First-principles data

With PBE+D3(BJ), we obtain for a sheet of SnSSe (Pm) (1 layer) a VBM depth below vacuum of 6.05 eV. With HSE06@PBE, we obtain for an isolated sheet of SnHfSe4 (C2/m) (1L) a VBM depth below vacuum of 6.22 eV. Calculations on an isolated sheet of GaInSe2 (P3m1) (4-layer-thick film) with HSE (remark: doubtful) yield a VBM depth below vacuum of 5.96 eV. Calculations on the Pb5Se4Te (100) surface (C2/m) (12.6 Å thick) with WC yield a VBM depth below vacuum of 4.56 eV. Calculations on the NiLiO6I (11-20) surface (P312) (9.9 Å thick) with GGA-PBE yield a VBM depth below vacuum of 7.30 eV. With GGA-PBE, we obtain for a neutral Se-on-W antisite (next to 4 S and 2 Se) in a sheet of W2MoS4Se2 (27-atom cell) (remark: doubtful) a VBM depth below vacuum of 5.30 eV. Calculations on the (11-20) surface of GaAl2AsSb2 (P3m1) (4.3 Å film) with HSE06@PBE yield a VBM depth below vacuum of 5.51 eV. Calculations on the Ge3SSeTe (010) surface (Cm) (4.0 Å thick) with HSE yield a VBM depth below vacuum of 5.44 eV.